Ba3Sr3TiO8 in C2/m, No. 12
functional: HSEsol
calculated band gap: 3.73 eV

HfMn3Pt12 in P4/mmm, No. 123, neutral Mn-on-Pt antisite (site 4 of 5), 32-atom cell
functional: PBEsol
density of states within about 0.4 eV of the Fermi level: 0.693 states/eV per atom
spin polarisation near the Fermi level: 28.26 %
net spin moment of the cell: 29.92 μB
largest spin moment on one atom: 3.850 μB

Cs2CuMnI5Cl in Fmm2
functional: r²SCAN
mean electron effective mass: 0.81 m_e

La3AlO in Cmcm, No. 63
functional: HSE06
remark: doubtful: it includes the strain energy of another functional's geometry
formation energy: -1.31 eV/atom

BaPt2P3 in P21/c, No. 14, Ir atom occupying a Pt lattice site (site 1 of 3), 1 in 8
functional: HSE06
calculated gap between filled and empty levels: 0.000 eV

W2Ir5Pt in Amm2, No. 38, Rh atom occupying an Ir lattice site (site 2 of 3), 1 in 20
functional: r²SCAN
density of states within about 0.4 eV of the Fermi level: 0.639 states/eV per atom

PtS2Cl2 in C2/m, sheet, 3 layers
functional: r2SCAN+rVV10
electron affinity: 6.19 eV

BaYAg2 in P4/mmm, No. 123
functional: PET-OMAD-S (machine-learned potential)
lowest optical phonon at the zone centre (negative if imaginary): 50.47 cm⁻¹

Ca4GeSe5 in I4, No. 79, neutral Ge-on-Ca antisite, 30-atom cell, from the pure elements
functional: vdW-DF3-opt2
remark: doubtful: it includes the strain energy of another functional's geometry
formation energy: 3.99 eV

HfTiSiGe in P21/m
functional: PBEsol
formation energy: -0.78 eV/atom

TiFe4In in F-43m, No. 216
functional: r²SCAN
remark: doubtful
density of states within about 0.4 eV of the Fermi level: 0.762 states/eV per atom
spin polarisation near the Fermi level: -32.27 %
largest spin moment on one atom: 2.431 μB

B2 RhAl in Pm-3m, Ru substituting for Al, 12.5% Ru
functional: PBEsol+DMFT
largest lasting moment of a d shell in the paramagnet: 1.260 μB
largest instantaneous moment of a d shell: 1.872 μB

ZrCr6Ge6(10-11) in P6/mmm, No. 191, 11.5 Å film
functional: LDA
calculated band gap: 0.00 eV

B3 BeSe, Cr atom occupying a Be lattice site, 1 in 27
functional: HSE06
remark: doubtful: differences from other cells or methods may come from unequal k-meshes, smearings or other settings
calculated widest gap near the Fermi level: 1.110 eV
calculated gap between filled and empty levels: 1.089 eV
measured: undoped BeSe (F-43m): band gap = 4.0 eV

rocksalt BaPo
functional: r2SCAN+D4+SOC
mean electron effective mass: 0.35 m_e

La2Pt2Au in P4/mbm, No. 127, neutral Au-on-La antisite, 30-atom cell, from the pure elements
functional: r²SCAN
formation energy: 2.59 eV

VNi3Se4 in P-43m
functional: PBEsol+DMFT
largest lasting moment of a d shell in the paramagnet: 0.268 μB
largest instantaneous moment of a d shell: 1.832 μB

ZrNbMoIr in F-43m, No. 216
functional: r²SCAN
formation energy: -0.49 eV/atom

NbRu2Fe in P4/mmm, No. 123
functional: HSE06
density of states within about 0.2 eV of the Fermi level: 0.249 states/eV per atom
spin polarisation near the Fermi level: -19.30 %
largest spin moment on one atom: 3.669 μB

LaPt, (110) film, about 13 Å thick, with Gd for the outermost La
functional: HSE06
density of states within about 0.2 eV of the Fermi level: 0.452 states/eV per atom
spin polarisation near the Fermi level: 2.48 %
largest spin moment on one atom: 7.061 μB

Sc6IrSb2 in P31m, No. 157, neutral Sb monovacancy, 27-atom cell
functional: r2SCAN+SOC
density of states within about 0.4 eV of the Fermi level: 1.032 states/eV per atom

Co4PdNi(11-20) in P3m1, No. 156, 3.8 Å film
functional: PBEsol
work function: 4.64 eV

O3-NaTiS2 in R-3m, No. 166
functional: PBEsol
density of states within about 0.4 eV of the Fermi level: 0.554 states/eV per atom

Ta3Nb3B8 in P-1, No. 2
functional: PBEsol
formation energy: -0.84 eV/atom